Simulation summary

At the rVV10 level, a Ca$_{Sn}$ center in 4H-SnS$_2$ (on 1 of 8 sublattice sites) shows a substitution energy of -0.64 eV.

According to DFT (LDA), NaCl-type ScSe(110) surface (d$_{slab}$ = 15.3 Å) has a density of states within about 0.2 eV of the Fermi level of 0.704 states/eV per atom.

At the DFT (r2SCAN) level, the (010) surface of BaAg2Te2 [Pnma] (9.2 Å film) (remark: doubtful: it includes the strain energy of another functional's geometry) shows a surface energy of 0.42 J/m2.

According to DFT-PBEsol, NbMo$_2$ intermetallic [P$\bar{3}$m1] has a lowest optical phonon at the zone centre (negative if imaginary) of 188.7 cm⁻¹.